DFT results

We ran PBEsol on r²SCAN+rVV10 geometries on a free-standing ZrO₂ slab (parent phase: polar orthorhombic Pca21, orientation: (101), cation layers: 4) (polar along c, added OH⁻/H⁺ ion pairs at 1 per 37 Å² cell, anion on the positive face and cation on the negative) (remark: not checked against measurements) and found that its E_surf (mean of both faces, relative to the crystal and free H2O at 0 K) is 1.12 J/m², its relative energy (references: bulk monoclinic P21/c and free H₂O, 0 K) is 700.6 meV per cation, its energy of the parent bulk crystal relative to the bulk monoclinic (P21/c) phase is 52.3 meV per cation and its E(products) − E(reactants) per pair of charges put on the faces when the bare slab takes up H₂O is -2.308 eV.

We ran PBEsol on r²SCAN+rVV10 geometries on a free-standing (111) film of 5 cation layers cut from monoclinic (P21/c) Hf0.5Zr0.5O2 (Hf and Zr in alternate planes, with 1 HCl taken up on each face per 49 Å² cell) (remark: not checked against measurements) and found that its E_surf (mean of both faces, relative to the crystal and free HCl at 0 K) is 0.75 J/m², its relative energy (references: bulk monoclinic P21/c and free HCl, 0 K) is 228.1 meV per cation and its ΔE_ads per HCl vs. the bare slab (exothermic if negative) is -1.815 eV.

We ran r²SCAN on r²SCAN+rVV10 geometries on a free-standing (101) slab of tetragonal (P42/nmc) HfO₂ with 6 cation layers (indexing cell: 3.6 × 3.6 × 5.2 Å, adsorbates: none) (remark: not checked against measurements) and found that its E_surf (mean of both faces) is 1.32 J/m², its excess energy over the monoclinic bulk crystal (space group P21/c) is 453.9 meV per cation, its energy of the parent bulk crystal relative to the bulk monoclinic (P21/c) phase is 147.5 meV per cation and its size of the vacuum-level shift from one face to the other is 0.00 eV.